| crystal | symmetry | system | theory | remark | electronic density of states near the Fermi level (within about 0.2 eV) [states/eV per atom] |
|---|---|---|---|---|---|
| tetragonal HfZr5Ru4 | #123 | (110)-oriented surface, 4.6 Å film | PBEsol | doubtful | 0.890 |
| monoclinic Pd8Si2P | #12 | (110)-oriented surface, 11.6 Å film | r²SCAN | - | 0.363 |
| tetragonal NbNi2 | #139 | (001)-oriented surface, 15.6 Å film | HSE06 | - | 0.369 |
| monoclinic Ti3Se4 | #12 | (110)-oriented surface, 16.6 Å film | optB88-vdW | - | 0.839 |